Computed values

BaSr2Ru3O9 (barium strontium ruthenium oxide) [Cmmm, no. 65] by GGA-PBE → net moment 0.4 μB per atom
Mn3Co5C2 (manganese cobalt carbide) [P4/mbm, no. 127] by GGA-PBE → net moment 1.4 μB per atom